First-principles data

Task: estimate the r2SCAN result for Hf4S (space group P2/c).
Answer: ΔH<sub>f</sub> -0.63 eV/atom

Q: What does PBEsol give for NiAgSe3 (space group C2/m) (remark: without LO-TO splitting)?
A: The highest optical phonon frequency at Γ is 250 cm-1.

Q: What does HSEsol give for a (110)-cut slab of W-Ir-Rh compound W<sub>2</sub>IrRh (thickness ≈ 8 Å, Ni substituted for the outermost Rh)?
A: The DOS within ~0.2 eV of E<sub>F</sub> is 0.557 states/eV per atom.

Q: What does HSE06 give for the (010) surface of Pt2GeSi2 (space group P21/m) (5.4 Å film)?
A: The calculated band-gap energy is 0.00 eV.

Q: What does PBEsol give for the (10-10) surface plane of Zr-Pt-Pd-Zn compound Zr<sub>3</sub>PtPd<sub>2</sub>Zn<sub>3</sub> (space group P-62m) (6.2 Å slab)?
A: The DOS within ~0.2 eV of E<sub>F</sub> is 1.135 states/eV per atom.

Task: estimate the WC result for neutral As<sub>i</sub> in Ba<sub>2</sub>GaAsP (space group Pmmn) (periodic cell with 30 atoms).
Answer: DOS within ~0.4 eV of E<sub>F</sub> 0.331 states/eV per atom

Task: estimate the HSE06 result for neutral V<sub>Rh</sub> in SrRh<sub>2</sub>SiGe (space group I4mm) (periodic cell with 25 atoms).
Answer: DOS within ~0.4 eV of E<sub>F</sub> 0.254 states/eV per atom

Task: estimate the r2SCAN result for MgSn2As2 (space group R-3m).
Answer: ΔH<sub>f</sub> -0.27 eV/atom

Task: estimate the HISS+SOC result for the double perovskite Ca<sub>2</sub>ScSbO<sub>6</sub> (010) surface (8.5 Å slab) (remark: doubtful: it includes the strain energy of another functional's geometry).
Answer: surface energy σ 1.55 J m-2

Q: What does r2SCAN give for the (110) surface of Sr4AuGa (space group P4/mmm) (10.9 Å film)?
A: The WF is 2.62 eV.

Q: What does optPBE-vdW give for neutral V<sub>Al</sub> (next to 5 Al, 1 Nb, 4 Ni and 4 Ru) in Nb-Ru-Ni-Al compound Nb<sub>2</sub>Ru<sub>3</sub>Ni<sub>3</sub>Al<sub>4</sub> (space group P1) (36 atoms per supercell, pure elements as reference) (remark: doubtful: it includes the strain energy of another functional's geometry)?
A: The E<sub>form</sub> is 2.33 eV.

Q: What does HSE12s give for the (110) surface plane of Ca-Mg-La compound Ca<sub>2</sub>Mg<sub>3</sub>La (space group P4/mmm) (11.0 Å slab)?
A: The DOS within ~0.2 eV of E<sub>F</sub> is 0.859 states/eV per atom.

Q: What does PET-OMat-S (machine-learned potential) give for neutral Mo<sub>Ta</sub> (next to 3 Co, 4 Mo and 1 Ru) in Ta-Mo-Ru-Co compound Ta<sub>4</sub>Mo<sub>2</sub>RuCo (space group R-3m) (32 atoms per supercell, pure elements as reference)?
A: The E<sub>form</sub> is 0.79 eV.

Q: What does PBEsol give for neutral Pd<sub>Sn</sub> in Fe-Pd-Sn compound FePd<sub>9</sub>Sn<sub>2</sub> (space group P4/mmm) (periodic cell with 24 atoms)?
A: The DOS within ~0.4 eV of E<sub>F</sub> is 0.820 states/eV per atom, the spin polarization P close to the Fermi level is -11.53 %, the total spin moment per cell is 8.65 Bohr magnetons and the highest spin moment of any atom is 3.358 Bohr magnetons.

Q: What does r2SCAN give for the (100) surface of KAlTi2O6 (space group C2/c) (8.4 Å film)?
A: The ionization potential is 4.97 eV.

Q: What does r²SCAN+SOC give for the Sr-Sc-Pt-Zn compound SrScPt<sub>2</sub>Zn (space group I-4m2)?
A: The calculated band-gap energy is 0.00 eV.

Q: What does r2SCAN give for Cd substituting for Al (site 1 of 2) in Ga2AlP3 (space group Pm) (1 in 4)?
A: The lattice parameter along the a axis is 6.703 Å, the lattice parameter b is 3.871 Å, the lattice parameter c is 9.570 Å, the ⟨d<sub>NN</sub>⟩ (dopant site, 4-fold coordination) is 2.502 Å and the ΔV<sub>atom</sub>/V<sub>atom</sub> is 1.626 %.

Q: What does r²SCAN+D3(BJ) give for Rh<sub>Cd</sub> in tetragonal Cu<sub>2</sub>CdGeSe<sub>4</sub> (1 out of 5)?
A: The substitution energy is 1.87 eV.

Q: What does PET-OMat-S (machine-learned potential) give for the Y-Zn-Al compound Y<sub>4</sub>ZnAl (space group P4/mmm)?
A: The ΔH<sub>f</sub> is -0.26 eV/atom.

Q: What does LDA give for the (110) surface of CsUAuTe3 (space group Cmcm) (4.2 Å film)?
A: The ionization potential is 3.87 eV.

Task: estimate the HSE06 result for neutral Cu<sub>i</sub> in cesium copper selenide (CsCuSe<sub>4</sub>) (space group P2<sub>1</sub>2<sub>1</sub>2<sub>1</sub>) (periodic cell with 48 atoms).
Answer: calculated maximum gap around the Fermi energy 0.371 eV and calculated electronic gap between occupied and empty levels 0.000 eV

Q: What does HSE12 give for neutral O<sub>i</sub> in Ir-Rh compound Ir<sub>4</sub>Rh<sub>5</sub> (space group I4/mmm) (periodic cell with 27 atoms)?
A: The DOS within ~0.4 eV of E<sub>F</sub> is 0.807 states/eV per atom.

Q: What does LDA give for neutral V<sub>O</sub> (2-fold site) in lead titanium oxide (PbTi<sub>2</sub>O<sub>5</sub>) (space group Pmmn) (periodic cell with 32 atoms)?
A: The calculated maximum gap around the Fermi energy is 1.712 eV and the calculated electronic gap between occupied and empty levels is 0.490 eV.

Task: estimate the HSE06 result for neutral V<sub>Zn</sub> in Ag-Zn-In compound Ag<sub>5</sub>ZnIn (space group P4/mmm) (periodic cell with 28 atoms).
Answer: DOS within ~0.4 eV of E<sub>F</sub> 0.287 states/eV per atom